DFT results

## MgCrFe2B4 [Pmmm]
LDA results
net moment: 0.24 μB/atom

## Mn5Pb2Al [I4/mmm]
r2SCAN results
remark: doubtful
volume: 18.1 Å³/atom

## Ni4InSn2Sb [#139]
HSE06 results
remark: doubtful: the k-mesh, or the interpolation on it, may be too coarse
density of states within about 0.2 eV of the Fermi level: 0.530 states/eV per atom

## GdCuSi [#129]
r2SCAN results
density of states within about 0.2 eV of the Fermi level: 0.328 states/eV per atom
spin polarisation near the Fermi level: 8.94 %
largest spin moment on one atom: 6.888 μB